r2SCAN+rVV10 run on a free-standing (101) film of 8 cation layers cut from polar orthorhombic (Pca21) ZrO2, polar axis c, with 1 H2O taken up on each face per 37 Å² cell (remark: not checked against measurements; it may have no barrier to the lower form; only metastable) finished: bulk-normalized polar displacement at the slab center (component along the bulk polarization) = 60 %, magnitude of the in-plane cation off-centering relative to the anions at the slab center = 0.180 Å, cation off-centering with respect to the anion sublattice in the middle of the film, toward the positive face = 0.068 Å
r2SCAN+rVV10 run on unsupported 5-cation-layer (111) slab cleaved from ferroelectric o-Hf0.5Zr0.5O2 (Pca21), polar axis along c, alternating Hf/Zr layers, 3 OH⁻ added to the positive face and 3 H⁺ to the negative face per 1×2 cell (91 Å²) (remark: not checked against measurements) finished: bulk-normalized polar displacement at the slab center (component along the bulk polarization) = 126 %, magnitude of the in-plane cation off-centering relative to the anions at the slab center = 0.279 Å, cation off-centering with respect to the anion sublattice in the middle of the film, toward the positive face = 0.237 Å
r2SCAN+rVV10 run on unsupported 5-cation-layer (111) slab cleaved from ferroelectric o-HfO2 (Pca21), polar c axis, coverage of 1 H2O per 45 Å² on each face (remark: not checked against measurements) finished: bulk-normalized polar displacement at the slab center (component along the bulk polarization) = 73 %, magnitude of the in-plane cation off-centering relative to the anions at the slab center = 0.211 Å, cation off-centering with respect to the anion sublattice in the middle of the film, toward the positive face = 0.068 Å